We ran r²SCAN on ErPdTl (space group P-62m) and found that its calculated density is 12.31 g/cm³, its decomposition energy (negative if stable) is -3 meV/atom and its DOS at the Fermi level is 0.72 per eV per atom. We ran r2SCAN+rVV10 on Sr₃La(CN₂)₂F₅ (space group Cm) and found that its calculated density is 4.51 g/cm³, its decomposition energy (negative if stable) is -12 meV/atom and its E_coh per atom is 5.92 eV atom⁻¹. We ran r²SCAN on Pt₄Cu₃Ge (space group I4/mmm) and found that its calculated density is 15.77 g/cm³, its decomposition energy (negative if stable) is 6 meV/atom, its E_coh per atom is 5.06 eV atom⁻¹ and its DOS at the Fermi level is 0.34 per eV per atom. We ran r2SCAN+U on CuAl₈W₇O₃₂ (space group C2) and found that its calculated density is 7.20 g/cm³ and its decomposition energy (negative if stable) is 53 meV/atom. When CuF (space group Fm-3m) is calculated with r²SCAN, the calculated density is 6.04 g/cm³, the E_coh per atom is 3.34 eV atom⁻¹ and the DOS at the Fermi level is 0.616 per eV per atom. We ran r²SCAN on Mg2ZnO3 (space group Cmc21) and found that its calculated density is 3.80 g/cm³, its decomposition energy (negative if stable) is 73 meV/atom and its E_coh per atom is 4.69 eV atom⁻¹. We ran optB86b-vdW on Ti₃Te₂ (space group I4/mmm) and found that its calculated density is 6.13 g/cm³, its decomposition energy (negative if stable) is 78 meV/atom and its DOS at the Fermi level is 0.88 per eV per atom. When BaCdCl4 (space group I41/a) is calculated with r2SCAN+rVV10, the calculated density is 3.71 g/cm³, the decomposition energy (negative if stable) is 34 meV/atom and the E_coh per atom is 3.66 eV atom⁻¹. We ran r²SCAN on Co₂₄OS₃₂ (space group R-3m) (spin polarisation off) and found that its calculated density is 5.09 g/cm³, its E_coh per atom is 4.16 eV atom⁻¹ and its DOS at the Fermi level is 0.658 per eV per atom. We ran r²SCAN on TmPt₇ (space group Fm-3m) and found that its calculated density is 19.90 g/cm³, its decomposition energy (negative if stable) is 20 meV/atom and its DOS at the Fermi level is 1.09 per eV per atom. We ran r²SCAN on Mn₂Pt₅Ge (space group Pbam) and found that its calculated density is 16.07 g/cm³, its decomposition energy (negative if stable) is -4 meV/atom, its E_coh per atom is 5.42 eV atom⁻¹ and its DOS at the Fermi level is 0.15 per eV per atom. When Cr(SO₄)F (space group C2/c) is calculated with r2SCAN+U, the calculated density is 3.46 g/cm³ and the decomposition energy (negative if stable) is -5 meV/atom. We ran r²SCAN on Ba₂MgO₃ (space group C2/c) and found that its calculated density is 5.43 g/cm³, its decomposition energy (negative if stable) is 31 meV/atom and its E_coh per atom is 5.18 eV atom⁻¹. When La₂TiN₃ (space group C2/c) is calculated with r²SCAN, the calculated density is 6.34 g/cm³, the decomposition energy (negative if stable) is 23 meV/atom, the E_coh per atom is 6.13 eV atom⁻¹ and the DOS at the Fermi level is 0.36 per eV per atom. When γ-Fe₂WO₆ is calculated with r2SCAN+U, the calculated density is 6.82 g/cm³ and the decomposition energy (negative if stable) is 10 meV/atom. When Sn₃WO₆ (space group R-3) is calculated with r²SCAN, the calculated density is 7.13 g/cm³, the decomposition energy (negative if stable) is 125 meV/atom and the E_coh per atom is 5.13 eV atom⁻¹.